Simulation summary

PBEsol on r2SCAN geometries gives Al on W's site in WN [Pm-3m] (rich limits set by the pure elements or spontaneous vacancies, ignoring other compounds) (remark: not checked against measurements) a defect formation energy of dissolved Al, W-rich chemical potentials, bulk Al reference of 0.75 eV and a defect formation energy of dissolved Al, N-rich chemical potentials, bulk Al reference of -0.34 eV.

r²SCAN predicts that a Zn atom (bonded to 5 O; 3.98 Å from the defect) at an O vacancy holding two H (charge 0; as two H on metals; the missing O was bonded to 2 In and 1 Ga; nearest metals In at 2.0 Å, Ga at 2.0 Å, In at 2.9 Å, Ga at 3.6 Å and Ga at 3.9 Å) in InGaZnO4 with an amorphous structure (remark: not checked against measurements; a learned potential made the glass; includes a lasting rearrangement of the glass; with the core hole its sign may differ) has a Zn 1s binding energy shift in the initial-state approximation, relative to the Zn mean in the pristine film of 0.24 eV and an initial-state Zn 1s core-level binding energy shift relative to the same atom in the defect-free structure of 0.20 eV.

r2SCAN+rVV10 gives H2 adsorbed on a full inhibitor layer of bis(dimethylamino)dimethylsilane (bound by SiMe2(NMe2)2 → SiC4H12N* + C2H6N*; 1.1 per nm²) on bare TiN(100) slab (1.78 nm² cell) a change in surface dipole moment per simulation cell upon adsorption (positive when its positive end faces outward) of 0.00 e Å, a Φ(with adsorbate) − Φ(without adsorbate) of 0.00 eV, a zero-point energy correction to the adsorption energy of 0.14 eV and a ΔS_ads^harm at 250 °C, 1 bar of -117 J/(mol K).

r2SCAN + Kubo-Greenwood on PBEsol geometries gives O atoms randomly occupying interstitial sites in ZrSi2 [No. 63] (2.9 per 100 lattice sites, atoms at rest, averaged over directions) (remark: not checked against measurements; over 15% unsure, as the sampled cells differ; the extrapolation to zero broadening is over 20% unsure) a residual electrical resistivity of 68.3 micro-ohm cm and a specific residual resistivity of the defects ρ0/c of 23 μΩ cm per % of sites.

rev-vdW-DF2 predicts that NO adlayer/MoSi2(10-11) (hexagonal phase, Si-terminated) (1.07 nm² cell) (remark: not checked against measurements; the surface itself rearranges) has an average E_ads at 8.4 adsorbates/nm², negative for exothermic adsorption of -1.90 eV.

r2SCAN + spin-orbit coupling + Boltzmann transport with a constant relaxation time gives B2 ZnAu [No. 221] (r2SCAN structure) (remark: the same calculation in r2SCAN missed its lab check on Hall coefficients for a constant mean free path; the lattice has imaginary phonons at 295 K in one or more functionals) an ordinary low-field Hall coefficient RH at 295 K (negative for electrons) of 0.083 ×10⁻¹⁰ m³/C.

PBEsol gives Li vacancy in LiAl [Fd-3m] (remark: the same calculation in r2SCAN missed its lab check on diffusion in compounds) a migration energy of 0.13 eV.

HSE06 on r2SCAN geometries gives a Zn atom (bonded to 4 O at 1.91 to 2.02 Å) in non-crystalline In–Ga–Zn oxide with [In]:[Ga]:[Zn] = 1:3:6 (defect-free, quenched sample 2) (remark: such values missed their lab check; a learned potential made the glass) a ⁶⁷Zn quadrupolar coupling constant C_Q of -20.5 MHz.

r2SCAN+rVV10 predicts that an isolated slab with 6 metal-atom layers built from bulk P42/nmc Hf0.5Zr0.5O2 in the (110) orientation (indexed on a 3.6 × 3.6 × 5.2 Å cell, Hf and Zr in alternate planes, with 2 NH3 taken up on each face per 26 Å² cell) (remark: the same calculation in HSE06 missed its lab check; it may have no barrier to the lower form; sensitive to the arrangement of H; only metastable; the k-mesh can miss a band edge) has an IP (bulk VBM, average of both sides) of 5.58 eV.

r2SCAN + T-matrix and Boltzmann transport gives Se substituting for O in bixbyite In2O3 [No. 206] (neutral) (remark: this method missed its lab check) a defect concentration for a 10% reduction in lattice thermal conductivity at 300 K of 3.5e+19 per cm³ and a defect concentration for a 50% reduction in lattice thermal conductivity at 300 K of 8.1e+20 per cm³.

r2SCAN on HSE06 geometries gives P on O's site in monoclinic HfO2 [P21/c] (charge +2, spin 1/2, on the O site with 3 Hf at a mean 2.08 Å, about C1 symmetry, nucleus: O with 4 Hf at 2.12 to 2.28 Å, 2.77 Å from the atom with the most spin) (remark: this charge is never the stable one; in a test radical the isotropic part was over 25% off the all-electron value) a ¹⁷O isotropic hyperfine coupling constant of -19.9 MHz and a ¹⁷O dipolar hyperfine coupling T (A∥ = a_iso + 2T) of -5.79 MHz.

r2SCAN+rVV10 gives β-Si3N4(10-10) after N → 3 Cl substitution at 4.5 sites/nm² on the clean surface (1.32 nm² cell) (remark: a rebuilt layer, which a real surface needn't reach) a ⟨q_Bader⟩ before modification, lifted surface Si bonded to 2 added Cl of 3.14 e, an average Bader atomic charge after the modification, for lifted surface Si bonded to 2 of the added Cl of 3.12 e, an average length on the unmodified surface of the back bonds to N that stay intact, for surface Si later lifted and bonded to 2 added Cl of 1.699 angstrom and a ⟨d(Si–N)⟩ after modification (unbroken back bonds, lifted surface Si bound to 2 added Cl) of 1.746 angstrom.